Ba8RhAg2Au [P2/m] by r2SCAN => electrons per atom (filled shells, Ba 5p) 6.0, band centre from the Fermi level (filled shells, Ba 5p) -14.52 eV, electrons per atom (filled shells, Rh 4d) 9.1, band centre from the Fermi level (filled shells, Rh 4d) -1.91 eV, electrons per atom (filled shells, Ag 4d) 9.9, band centre from the Fermi level (filled shells, Ag 4d) -5.22 eV
ZrNi2Ga5 [I4/mmm] by r2SCAN => electrons per atom (filled shells, Ga 4p) 2.2, band centre from the Fermi level (filled shells, Ga 4p) -4.25 eV
Ba3Sr3Sb2P4 [P-62m] by r²SCAN+rVV10 => electrons per atom (filled shells, Ba 5p) 6.0, band centre from the valence band top (filled shells, Ba 5p) -13.52 eV, electrons per atom (filled shells, Sb 5s) 1.8, band centre from the valence band top (filled shells, Sb 5s) -8.56 eV, electrons per atom (filled shells, Sb 5p) 4.4, band centre from the valence band top (filled shells, Sb 5p) -1.65 eV
Ti2Fe2CoIrGa2 [P-4m2] by r2SCAN => electrons per atom (filled shells, Ti 3d) 2.9, band centre from the Fermi level (filled shells, Ti 3d) -2.75 eV, electrons per atom (filled shells, Fe 3d) 7.0, band centre from the Fermi level (filled shells, Fe 3d) -1.75 eV, electrons per atom (filled shells, Co 3d) 7.9, band centre from the Fermi level (filled shells, Co 3d) -2.29 eV